formula, symmetry, system, functional, nuclear quadrupole coupling constant C_Q of ⁷³Ge [MHz], N↑ − N↓ in the atom's Voronoi cell [electrons]
alpha-quartz GeO2, No. 152, "Y-F pair (YGe–FO), charge +1, spin 1/2, about C1 symmetry, nucleus: Ge with 4 O at 1.73 to 1.74 Å, 4.41 Å from the atom with the most spin", PBEsol on HSE06 geometries, 6.01, 0.000